LiLu2NbO6 (No. 2) by DFT-HSE06 → theoretical band-gap energy 5.52 eV